Q: What does PET-MAD-S 1.6 (machine-learned potential) give for Zn2HfSnN4 (Pc) (+0.75% strain applied along the [010] axis)?
A: The energy relative to the unstrained cell is 0.354 meV/atom and the uniaxial stress, positive in tension is 1.165 GPa.

Q: What does Stillinger-Weber (force field) give for CdHgZn2S4 (P3m1) ((0001) biaxial strain, ε_∥ = +2.4%, ε_⊥ = 0)?
A: The energy relative to the unstrained cell is 14.98 meV/atom and the mean in-plane stress, positive in tension is 4.300 GPa.

Task: estimate the DFT (PBEsol) result for TaNbC2 (P-6m2) (+1% uniaxial strain along [11-20]) (remark: doubtful).
Answer: energy relative to the unstrained cell -0.688 meV/atom

Task: estimate the MACE-MPA-0 (machine-learned potential) result for AlCNi3 (Pm-3m) (under biaxial strain of -0.75% in the (001) plane).
Answer: energy relative to the unstrained cell 1.413 meV/atom and mean in-plane stress, positive in tension -2.865 GPa